First-principles data

gaseous OsO, name: osmium monoxide by PBE0-D3(BJ)//ωB97X-D3(BJ) (remark: not checked against measurements) => negative-ion vertical detachment energy 1.97 eV
gaseous CF3CF=CH2, name: 2,3,3,3-tetrafluoropropene by B2GP-PLYP-D3(BJ)//ωB97X-D3(BJ) (remark: not checked against measurements; the ion is at best metastable) => negative-ion vertical detachment energy 0.52 eV
gaseous MnI(CO)5, name: pentacarbonyliodomanganese by B2GP-PLYP-D3(BJ)//ωB97X-D3(BJ) (remark: not checked against measurements; spin-contaminated; probably a little low, as the bonds to iodine come out too short) => negative-ion vertical detachment energy 2.11 eV
gaseous C4H2, name: butadiyne by B2GP-PLYP-D3(BJ)//ωB97X-D3(BJ) (remark: not checked against measurements; the ion is at best metastable) => negative-ion vertical detachment energy 0.61 eV
gaseous SiCl4, name: silicon tetrachloride by r²SCAN-D4//ωB97X-D3(BJ) (remark: not checked against measurements) => negative-ion vertical detachment energy 2.89 eV
gaseous HfBr(NMe2), name: bromo(dimethylamido)hafnium by ωB97M-V//ωB97X-D3(BJ) (remark: not checked against measurements) => negative-ion vertical detachment energy 0.82 eV
gaseous CoCp(CO)(N2), name: carbonyl(cyclopentadienyl)(dinitrogen)cobalt by B2GP-PLYP-D3(BJ)//ωB97X-D3(BJ) (remark: not checked against measurements; the double hybrid and the other functionals disagree; the ion is at best metastable) => negative-ion vertical detachment energy -0.22 eV
gaseous Cl2, name: chlorine by ωB97M-V//ωB97X-D3(BJ) (remark: not checked against measurements; spin-contaminated) => negative-ion vertical detachment energy 4.17 eV